Calculated properties

crystal & system & theory & largest on-site spin moment [μ_B] & E$_{strained}$ − E$_{unstrained}$ [meV atom⁻¹] & mean biaxial stress (tension positive) [GPa] \\
\hline
anhydrous copper nitroprusside (FeCuC$_5$N$_6$O) & +2.4% (001) biaxial strain, out-of-plane dimension fixed & r²SCAN+rVV10 & 0.746 & 11.57 & 3.720 \\